First-principles data

| Crystal | Symmetry | Method | Calculated electronic band gap [eV] |
|---|---|---|---|
| Rb2Li14Pb3O14 | Immm | HSE06 | 3.43 |
| H4Na2Pd | I4/mmm | HSE06 | 3.47 |
| Ag8TiS6 | Pna21 | HSE06 | 1.52 |
| La4PtSSe2 | P2/m | HSE06 | 0.00 |
| Fe4K14O13 | P21/c | r²SCAN+U | 2.50 |
| Ac2O7U2 | Fd-3m | HSE06 | 1.71 |
| CaO6S2 | R3 | HSE06 | 7.17 |
| Au2Cu2Sn | P4/mbm | HSE06 | 0.00 |